DFT results

Within HSE06, N_O with added H near the a-Al$_2$O$_3$/a-InGaZnO$_4$ interface (0.2 Å deep in a-InGaZnO$_4$, measured from interface 1) (remark: one site in one model; includes a wider rearrangement of the stack; its depth differs with its charge; the passivant doesn't stay bonded at the defect; an unsure charge correction; not checked against measurements) is found to have a passivation reaction energy referenced to H$_2$ molecules, with the Fermi level at mid-gap of amorphous InGaZnO$_4$ (negative = exothermic) of -1.62 eV.
A Zn atom (bonded to 4 O; 3.07 Å from the defect) at an O vacancy holding one H (charge -1; as H on metal; the missing O was bonded to 2 In and 1 Ga; nearest metals In at 1.6 Å, Ga at 2.4 Å, In at 2.4 Å, Ga at 2.8 Å and Zn at 3.1 Å) in amorphous oxide with a metal composition of In:Ga:Zn = 2:3:1 was studied in r²SCAN (remark: such values missed their lab check; a learned potential made the glass; metals trap two of the electrons, and in HSE06 such forms are almost never as stable as charge +1), where its ⁶⁷Zn quadrupole coupling C_Q (eQV_zz/h) equals 31.5 MHz and its quadrupolar asymmetry parameter η$_Q$ equals 0.64.